Compound; Symmetry; Case; Method; Remark; Result
Be/Hf co-doped zinc-blende AlN (4.17% Be and 4.17% Hf, as fractions of cation sites); -; no applied stress, one SQS realization with cell contents Al₄₄Be₂Hf₂N₄₈; r2SCAN+rVV10; not checked against measurements; cell length a 4.377 Å
In-substituted Al₀.₇₅Sc₀.₂₅N in the layered hexagonal phase, kept flat, with In at 2.08% cation-site occupancy; -; no applied stress, one SQS realization with cell contents Al₃₅Sc₁₂InN₄₈; r2SCAN+rVV10; not checked against measurements; "cell length a 3.403 Å; lattice constant c 4.267 Å"
wurtzite AlN doped with 4.17% B on the cation sites; -; (0001) film, εxx = εyy = +1%, single SQS cell (Al₄₆B₂N₄₈); DFT-PBEsol; not checked against measurements; "cell length a 3.122 Å; lattice constant c 4.919 Å"
NaCl-type MgO with 2 Be substituted for Mg per 16 formula units; -; one quasi-random atomic arrangement, (111) film strained -1% along both in-plane directions, symmetry P1, pseudo-cubic axes a, b, c from shortest to longest; DFT-PBEsol; not checked against measurements; "a-axis length 4.162 Å; lattice constant b 4.162 Å; lattice parameter c 4.171 Å; volume per f.u. 18.06 Å³; largest absolute difference between a cell angle and 90° 0.5 deg"
zinc-blende phase of GaN in which magnesium substitutes for 8.33% of the cations and oxygen for 8.33% of the anions; -; no applied stress, one SQS realization with cell contents Ga₄₄Mg₄N₄₄O₄; DFT (LDA); not checked against measurements; cell length a 4.468 Å
polar orthorhombic (Pca21) ZrO2 with S on 3.12% of the anion sites; -; fully relaxed Zr₃₂O₆₂S₂ supercell; DFT-PBEsol; not checked against measurements; "cell length a 5.287 Å; b 5.084 Å; lattice constant c 5.082 Å"
tetragonal Cu₂YSi₂; I4/mmm; -; RPBE; -; "cell length a 4.0136 Å; lattice parameter c 10.0779 Å"
wurtzite ZnO doped with 4.17% Ca on the cation sites; -; no applied stress, one SQS realization with cell contents Zn₄₆Ca₂O₄₈; DFT (LDA); not checked against measurements; "cell length a 3.208 Å; lattice constant c 5.165 Å"
180° DW on (101̄0) in wurtzite-type Zn₀.₉₁₇Mg₀.₀₈₃O; -; zigzag inversion domain boundary (IDB*), single random configuration of 216 sites; r2SCAN+rVV10; -; "a-axis lattice parameter (single domain) 3.229 Å; single-domain lattice parameter c 5.187 Å"
Cd-substituted ZnO in the layered hexagonal phase, kept flat, with Cd at 8.33% cation-site occupancy; -; no applied stress, one SQS realization with cell contents Zn₄₄Cd₄O₄₈; DFT (LDA); not checked against measurements; "cell length a 3.403 Å; lattice constant c 4.456 Å"
W-substituted TiO₂ (rutile phase, 2 W replacing Ti, 1 Ti vacancy, 8 f.u. cell); -; stress-free C2/m cell, most stable ordering found, in the frame of the ideal rutile cell with a ≤ b; DFT-PBEsol; not checked against measurements; "a-axis length 4.645 Å; lattice constant b 4.645 Å; lattice parameter c 2.950 Å; volume per f.u. 31.83 Å³; largest absolute difference between a cell angle and 90° 0.2 deg"
wurtzite-structure GaN containing 4.17 at.% lithium and 8.33 at.% zirconium relative to total cations; -; no applied stress, one SQS realization with cell contents Ga₄₂Zr₄Li₂N₄₈; DFT (r2SCAN); not checked against measurements; "cell length a 3.223 Å; lattice constant c 5.208 Å"
wurtzite AlN with Mg on 16.7% of the cation sites and Sn on 16.7% of the cation sites; -; stress-free, one quasi-random Al32Mg8Sn8N48 cell; hybrid DFT (HSE06); not checked against measurements; "cell length a 3.208 Å; lattice constant c 5.130 Å"
wurtzite-structure AlN containing 12.5 at.% calcium and 12.5 at.% zirconium relative to total cations; -; no applied stress, one SQS realization with cell contents Al₃₆Ca₆Zr₆N₄₈; r2SCAN+rVV10; not checked against measurements; "cell length a 3.263 Å; lattice constant c 5.077 Å"
wurtzite AlN with Sc on 41.7% of the cation sites; -; (0001) film at +2% biaxial strain, one quasi-random Al28Sc20N48 cell; DFT (LDA); not checked against measurements; "cell length a 3.368 Å; lattice constant c 4.599 Å"
polar Pca2₁ phase of HfO₂ with 6.25 cat.% Al and compensating vacancies on 1.56% of O sites; -; (001) film, εxx = εyy = -1%, single SQS cell (Hf₃₀Al₂O₆₃); DFT (LDA); not checked against measurements; "cell length a 5.115 Å; b 4.909 Å; lattice constant c 5.020 Å"